Simulation summary

When P4/mmm FePt(001) on F-43m AlAs(110) is calculated with r2SCAN+rVV10 (remark: this method failed a lab check: work of separation), the work of separation is 2.39 J/m². We ran HSE06 with r2SCAN's spin-orbit shift on 1L-BiOBr/1L-Bi2Te3 and found that its computed upper sheet's gap is 3.08 eV. When F-43m NbFeSb(110) on Pnma Sb2Se3(100) is calculated with r2SCAN+rVV10 with HSE06 band edges, the valence offset (film less substrate) is 0.608 eV and the conduction offset (film less substrate) is 0.523 eV. When Fm-3m Li2Te(111) on I4/mmm La2O2Te(102), fit 4 is calculated with r2SCAN+rVV10, the work of separation is 0.707 J/m², the shortest distance across is 1.86 Å and the interface dipole is 0.694 eV. We ran r2SCAN+rVV10 on tetragonal Sn(100) grown on rhombohedral Sb2Te3(0001), fit 2 and found that its shortest distance across is 3.33 Å and its interface dipole is -0.246 eV. We ran r2SCAN+rVV10 with HSE06 band edges on TaN(10-11) [P-62m]/cubic Cu3TaS4(110) (remark: this method failed a lab check: a barrier's change between two metals on one substrate) and found that its electron barrier is 1.29 eV and its hole barrier is 1.55 eV. When fcc Au(110) grown on cubic In2O3(110) is calculated with r2SCAN+rVV10 (remark: this method failed a lab check: work of separation), the work of separation is 1.27 J/m². When orthorhombic Ca2Si(100) covered by rhombohedral RbPrSe2(10-14) is calculated with r2SCAN+rVV10 with HSE06 band edges (remark: 4f levels left out), the valence offset (film less substrate) is -2.28 eV and the conduction offset (film less substrate) is -0.446 eV. We ran r2SCAN+rVV10 on bcc Li(100) grown on hexagonal AuSn(10-10) and found that its work of separation is 1.96 J/m², its shortest distance across is 2.49 Å and its contact potential is -1.31 eV. When the junction between In0.0625Ga0.9375As0.1875Sb0.8125 and In0.5Al0.5As0.75Sb0.25, pseudomorphic on In0.0625Ga0.9375Sb(001) is calculated with HSE06 + SOC, the electron barrier from the first layer into the second is 0.0456 eV, the hole barrier from the first layer into the second is 0.511 eV, the computed first layer's gap is 0.290 eV and the computed second layer's gap is 0.847 eV. When cubic PbTe(111) grown on orthorhombic RuP2(010) is calculated with r2SCAN+rVV10, the work of separation is 0.544 J/m², the shortest distance across is 2.83 Å and the interface dipole is -1.16 eV. When a-Al0.9B0.1O0.33N0.78 on GaN is calculated with r2SCAN with hybrid band edges (remark: a learned potential made the glass), the hole barrier is -0.220 eV. We ran r2SCAN+rVV10 with HSE06 band edges on C15 MgCu2(110)/rhombohedral RbSmO2(10-14) (remark: this method failed a lab check: a barrier's change between two metals on one substrate; 4f levels left out) and found that its electron barrier is 1.03 eV and its hole barrier is 3.85 eV. When P63/mmc Hf(10-11) on P21/c Ca3WO6(10-1) is calculated with r2SCAN+rVV10 (remark: this method failed a lab check: work of separation), the work of separation is 2.74 J/m². We ran an optimally tuned hybrid with spin-orbit coupling on Al6Cd4O12Te (I-43m) and found that its computed band gap is 5.13 eV. We ran r2SCAN+rVV10 on Amm2 BaTiO3(010) on Pm-3m RbAu(110), fit 3 and found that its work of separation is 0.864 J/m², its shortest distance across is 2.71 Å and its interface dipole is 1.22 eV.